Q: What does r²SCAN give for Hf5MoSi4 [P4/m]?
A: The shear modulus is 114 GPa, the E is 278 GPa, the Poisson's coefficient ν is 0.22, the calculated density is 10.6 g/cm^3, the modulus of hydrostatic compression is 164 GPa and the universal elastic anisotropy index is 0.26.

Q: What does r²SCAN give for orthorhombic Ni1 P1 Ta1 [#62]?
A: The shear modulus is 105 GPa, the E is 277 GPa, the Poisson's coefficient ν is 0.31, the calculated density is 11.8 g/cm^3, the modulus of hydrostatic compression is 247 GPa and the universal elastic anisotropy index is 0.14.

Task: estimate the r²SCAN result for Sr6CaZr(BO3)6 [R-3].
Answer: shear modulus 42.1 GPa, E 104 GPa, Poisson's coefficient ν 0.24, calculated density 4.11 g/cm^3, modulus of hydrostatic compression 65.4 GPa and universal elastic anisotropy index 0.30

Task: estimate the r²SCAN result for orthorhombic Co4 Ga3 Mn1 [#47].
Answer: shear modulus 94.3 GPa, E 239 GPa, Poisson's coefficient ν 0.27, calculated density 8.83 g/cm^3, modulus of hydrostatic compression 169 GPa and universal elastic anisotropy index 0.98

Task: estimate the r²SCAN result for rhombohedral Co1 Si2 Sr1 [#166].
Answer: shear modulus 54.0 GPa, E 135 GPa, Poisson's coefficient ν 0.25, calculated density 4.50 g/cm^3, modulus of hydrostatic compression 86.6 GPa and universal elastic anisotropy index 1.3

Q: What does r²SCAN give for Ho(SeO3)Cl [Pnma]?
A: The shear modulus is 23.1 GPa, the E is 59.3 GPa, the Poisson's coefficient ν is 0.28, the calculated density is 4.95 g/cm^3, the modulus of hydrostatic compression is 35.3 GPa and the universal elastic anisotropy index is 5.4.

Q: What does r²SCAN give for tetragonal La1 Mn1 Ru1 Si2 [#119]?
A: The shear modulus is 77.9 GPa, the E is 192 GPa, the Poisson's coefficient ν is 0.23, the calculated density is 6.57 g/cm^3, the modulus of hydrostatic compression is 118 GPa and the universal elastic anisotropy index is 0.43.

Task: estimate the r²SCAN result for tetragonal Fe1 Mn1 Zn2 [#139].
Answer: shear modulus 62.7 GPa, E 159 GPa, Poisson's coefficient ν 0.27, calculated density 7.66 g/cm^3, modulus of hydrostatic compression 115 GPa and universal elastic anisotropy index 1.6

Q: What does r²SCAN give for tetragonal Al1 Hf2 Ni4 Si3 [#115]?
A: The shear modulus is 64.2 GPa, the E is 172 GPa, the Poisson's coefficient ν is 0.34, the calculated density is 8.60 g/cm^3, the modulus of hydrostatic compression is 184 GPa and the universal elastic anisotropy index is 2.0.

Q: What does r²SCAN give for cubic Be13 Y1 [#226]?
A: The shear modulus is 132 GPa, the E is 285 GPa, the Poisson's coefficient ν is 0.08, the calculated density is 2.59 g/cm^3, the modulus of hydrostatic compression is 113 GPa and the universal elastic anisotropy index is 0.03.
Experimentally, it has a density of 2.56 g/cm³.

Q: What does r²SCAN give for triclinic C2 Cs1 N7 O6 [#2]?
A: The shear modulus is 4.5 GPa, the E is 11.6 GPa, the Poisson's coefficient ν is 0.29, the calculated density is 2.46 g/cm^3, the modulus of hydrostatic compression is 8.9 GPa and the universal elastic anisotropy index is 0.96.

Q: What does r²SCAN+U give for triclinic Mn1 O24 P6 Ta3 [#1]?
A: The shear modulus is 26.9 GPa, the E is 70.6 GPa, the Poisson's coefficient ν is 0.31, the calculated density is 4.07 g/cm^3, the modulus of hydrostatic compression is 61.1 GPa and the universal elastic anisotropy index is 6.7.

Q: What does r²SCAN give for monoclinic Al4 Ba3 Ga2 [#12]?
A: The shear modulus is 24.8 GPa, the E is 61.2 GPa, the Poisson's coefficient ν is 0.23, the calculated density is 4.19 g/cm^3, the modulus of hydrostatic compression is 38.1 GPa and the universal elastic anisotropy index is 0.40.

Q: What does r²SCAN give for tetragonal As1 Ba1 Ni2 P1 [#107]?
A: The shear modulus is 35.4 GPa, the E is 91.8 GPa, the Poisson's coefficient ν is 0.30, the calculated density is 6.24 g/cm^3, the modulus of hydrostatic compression is 75.8 GPa and the universal elastic anisotropy index is 1.1.

Q: What does r²SCAN+rVV10 give for orthorhombic Al2 Ca1 Te4 [#66]?
A: The shear modulus is 16.6 GPa, the E is 42.1 GPa, the Poisson's coefficient ν is 0.27, the calculated density is 4.56 g/cm^3, the modulus of hydrostatic compression is 30.3 GPa and the universal elastic anisotropy index is 1.9.

Task: estimate the r²SCAN result for hexagonal Ga4 La1 Pt6 [#187].
Answer: shear modulus 45.2 GPa, E 125 GPa, Poisson's coefficient ν 0.38, calculated density 14.3 g/cm^3, modulus of hydrostatic compression 175 GPa and universal elastic anisotropy index 0.01

Q: What does r²SCAN+rVV10 give for Cs6OCl4 [R-3c]?
A: The shear modulus is 8.6 GPa, the E is 21.9 GPa, the Poisson's coefficient ν is 0.27, the calculated density is 3.86 g/cm^3, the modulus of hydrostatic compression is 15.6 GPa and the universal elastic anisotropy index is 0.15.

Task: estimate the r²SCAN result for tetragonal Al2 Fe1 S4 [#121].
Answer: shear modulus 28.2 GPa, E 71.1 GPa, Poisson's coefficient ν 0.26, calculated density 2.70 g/cm^3, modulus of hydrostatic compression 49.2 GPa and universal elastic anisotropy index 1.4

Task: estimate the r²SCAN result for wurtzite-stannite Ag2ZnGeS4.
Answer: shear modulus 19.9 GPa, E 54.1 GPa, Poisson's coefficient ν 0.36, calculated density 4.66 g/cm^3, modulus of hydrostatic compression 63.6 GPa and universal elastic anisotropy index 0.50
When Ag2ZnGeS4 (tetragonal) is measured, the density is 4.6799 g/cm³ (calculated from X-ray cell).

Task: estimate the r²SCAN result for triclinic Na1 O3 P1 [#2].
Answer: shear modulus 27.7 GPa, E 69.9 GPa, Poisson's coefficient ν 0.26, calculated density 2.69 g/cm^3, modulus of hydrostatic compression 45.6 GPa and universal elastic anisotropy index 1.0
Measurements on Na1 O3 P1 (Pnma) find a density of 2.49 g/cm³ (anhydrous).

Q: What does r²SCAN+rVV10 give for rhombohedral Cr1 Ge1 S3 [#148]?
A: The shear modulus is 25.8 GPa, the E is 64.4 GPa, the Poisson's coefficient ν is 0.25, the calculated density is 3.79 g/cm^3, the modulus of hydrostatic compression is 33.1 GPa and the universal elastic anisotropy index is 5.6.

Q: What does r²SCAN give for rhombohedral Co2 Mg1 Sn4 [#166]?
A: The shear modulus is 44.3 GPa, the E is 113 GPa, the Poisson's coefficient ν is 0.27, the calculated density is 7.25 g/cm^3, the modulus of hydrostatic compression is 83.1 GPa and the universal elastic anisotropy index is 0.22.

Task: estimate the r²SCAN result for tetragonal Pt1 Se3 Y4 [#139].
Answer: shear modulus 37.7 GPa, E 96.7 GPa, Poisson's coefficient ν 0.28, calculated density 6.72 g/cm^3, modulus of hydrostatic compression 74.6 GPa and universal elastic anisotropy index 0.83

Q: What does r²SCAN give for trigonal Mn4 Ti5 [#164]?
A: The shear modulus is 53.3 GPa, the E is 130 GPa, the Poisson's coefficient ν is 0.22, the calculated density is 5.73 g/cm^3, the modulus of hydrostatic compression is 78.3 GPa and the universal elastic anisotropy index is 0.11.

Q: What does r²SCAN give for trigonal Ba3 Cu2 P4 Zn2 [#164]?
A: The shear modulus is 41.2 GPa, the E is 102 GPa, the Poisson's coefficient ν is 0.23, the calculated density is 5.26 g/cm^3, the modulus of hydrostatic compression is 63.9 GPa and the universal elastic anisotropy index is 0.10.

Task: estimate the r²SCAN result for rhombohedral B2 Ca2 Pd6 Pt1 Sr1 [#166].
Answer: shear modulus 49.1 GPa, E 129 GPa, Poisson's coefficient ν 0.31, calculated density 8.40 g/cm^3, modulus of hydrostatic compression 116 GPa and universal elastic anisotropy index 0.58

Q: What does r²SCAN give for Ti2CoIr2CuGa2 [P-4m2]?
A: The shear modulus is 67.9 GPa, the E is 183 GPa, the Poisson's coefficient ν is 0.35, the calculated density is 11.2 g/cm^3, the modulus of hydrostatic compression is 202 GPa and the universal elastic anisotropy index is 2.0.

Q: What does r²SCAN give for La3CoAl3Si2 [P-62m]?
A: The shear modulus is 45.6 GPa, the E is 114 GPa, the Poisson's coefficient ν is 0.25, the calculated density is 5.20 g/cm^3, the modulus of hydrostatic compression is 74.0 GPa and the universal elastic anisotropy index is 1.2.

Q: What does r²SCAN give for tetragonal Ag4 Ru1 Sc5 [#123]?
A: The shear modulus is 38.4 GPa, the E is 102 GPa, the Poisson's coefficient ν is 0.33, the calculated density is 6.57 g/cm^3, the modulus of hydrostatic compression is 97.9 GPa and the universal elastic anisotropy index is 0.24.

Q: What does r²SCAN+U give for hexagonal LiMnBO3?
A: The shear modulus is 32.9 GPa, the E is 89.2 GPa, the Poisson's coefficient ν is 0.36, the calculated density is 3.32 g/cm^3, the modulus of hydrostatic compression is 101 GPa and the universal elastic anisotropy index is 4.4.

Q: What does r²SCAN give for tetragonal N1 Ni2 Si2 Sr1 [#139]?
A: The shear modulus is 61.7 GPa, the E is 161 GPa, the Poisson's coefficient ν is 0.30, the calculated density is 5.27 g/cm^3, the modulus of hydrostatic compression is 129 GPa and the universal elastic anisotropy index is 0.32.

Q: What does r²SCAN give for tetragonal Al2 Au1 Pt1 Sr1 [#129]?
A: The shear modulus is 23.6 GPa, the E is 65.4 GPa, the Poisson's coefficient ν is 0.38, the calculated density is 8.63 g/cm^3, the modulus of hydrostatic compression is 93.7 GPa and the universal elastic anisotropy index is 0.94.